{"compound": "ordered In0.5Ga0.5Se0.5Te0.5", "space_group": "Ima2", "system": "(001) in-plane biaxial strain of -1.2%", "method": "r2SCAN meta-GGA", "energy relative to the unstrained structure [meV per atom]": 1.491, "average in-plane stress (σxx + σyy)/2 (tensile > 0) [GPa]": -0.643}
{"compound": "ordered PbZr0.5Ti0.5O3", "space_group": "Pmm2", "system": "(010) in-plane biaxial strain of +1%", "method": "GGA-PBEsol", "a [Å]": 4.052, "unit-cell edge length b [Å]": 7.886, "c [Å]": 4.307, "mass density [g cm⁻³]": 7.837, "mean nearest-neighbour (NN) spacing [Å]": 2.035, "shortest Zr–X distance (X in the first shell) [Å]": 1.969}